{"formula": "gaseous Ta(O)Me", "case": "name: methyloxotantalum", "xc": "binary-encounter-Bethe (BEB) theory on G0W0 levels//ωB97X-D3(BJ)", "remark": "not checked against measurements; spin-contaminated", "total electron ionization cross section at 50 eV [Å²]": 10.3, "total electron ionization cross section at 70 eV [Å²]": 10.7, "total electron ionization cross section at 100 eV [Å²]": 10.2, "total electron ionization cross section at 200 eV [Å²]": 8.08, "total electron ionization cross section at 500 eV [Å²]": 4.75, "total electron ionization cross section at 1000 eV [Å²]": 2.88}